Si (Fd-3m) with V on 1.56% of the Si sites (7.7×10²⁰ cm⁻³), periodic array of neutral dopants, at the undoped r2SCAN lattice, no spin-orbit coupling
functional: TASK on r2SCAN geometries
remark: not checked against measurements; its carriers are neither clearly free nor bound
total magnetic moment per dopant: 2.98 μ_B
local spin moment m_V: 2.45 μ_B
magnetic moment on the neighbours of V: -0.14 μ_B

substitutionally Ce-doped MgZnO2 (Pmc21), Ce_Zn on 3.12% of the Zn sites, 6.6×10²⁰ cm⁻³, ordered alloy, periodic array of neutral dopants, at the undoped r2SCAN lattice, no spin-orbit coupling
functional: LAK on r2SCAN geometries
remark: not checked against measurements
total magnetic moment per dopant: 1.01 μ_B
local spin moment m_Ce: 0.99 μ_B
magnetic moment on the neighbours of Ce: -0.04 μ_B

P-3m1 HfS2 doped with 1.7×10^21 cm^-3 Ta on Hf sites (11.1% substitution), bulk layered crystal, periodic array of neutral dopants, at the undoped r2SCAN+rVV10 lattice, no spin-orbit coupling
functional: r2SCAN on r2SCAN+rVV10 geometries
remark: not checked against measurements
total magnetic moment per dopant: 0.93 μ_B
local spin moment m_Ta: 0.36 μ_B
magnetic moment on the neighbours of Ta: 0.01 μ_B

MgZnO2 (Pmc21) with Nb on 3.12% of the Zn sites (6.6×10²⁰ cm⁻³), ordered alloy, periodic array of neutral dopants, at the undoped r2SCAN lattice, no spin-orbit coupling
functional: LAK on r2SCAN geometries
remark: not checked against measurements
total magnetic moment per dopant: 2.01 μ_B
local spin moment m_Nb: 1.50 μ_B
magnetic moment on the neighbours of Nb: 0.13 μ_B

2H-stacked MoS2 (P63/mmc) in which chlorine substitutes for 2.08% of the sulfur atoms (impurity density 7.7×10²⁰ cm⁻³), bulk layered crystal, periodic array of neutral dopants, at the undoped r2SCAN+rVV10 lattice, site symmetry m, no spin-orbit coupling
functional: TASK on r2SCAN+rVV10 geometries
remark: not checked against measurements; another form is close in energy, and other methods may prefer it
total magnetic moment per dopant: 1 μ_B
local spin moment m_Cl: 0.07 μ_B
magnetic moment on the neighbours of Cl: 0.95 μ_B

C-substituted GaP (F-43m, Ga-site dopant fraction 6.25%, dopant concentration 1.5×10²¹ cm⁻³), periodic array of neutral dopants, at the undoped r2SCAN lattice, no spin-orbit coupling
functional: TASK on r2SCAN geometries
remark: not checked against measurements
total magnetic moment per dopant: 0.68 μ_B
local spin moment m_C: 0.11 μ_B
magnetic moment on the neighbours of C: 0.16 μ_B

2H-phase MoS2 (P63/mmc) with 6.25% substitution of Sb for S (dopant density 2.3×10²¹ cm⁻³), bulk layered crystal, periodic array of neutral dopants, at the undoped r2SCAN+rVV10 lattice, no spin-orbit coupling
functional: r2SCAN on r2SCAN+rVV10 geometries
remark: not checked against measurements; its carriers are neither clearly free nor bound
total magnetic moment per dopant: 0.71 μ_B
local spin moment m_Sb: 0.16 μ_B
magnetic moment on the neighbours of Sb: 0.23 μ_B